DFT results

RbCdAsO4 (P21/m, no. 11) by r2SCAN → mean Rb Bader volume 26.9 Å^3, mean Cd Bader volume 15.2 Å^3, mean As Bader volume 7.6 Å^3, mean O Bader volume 16.6 Å^3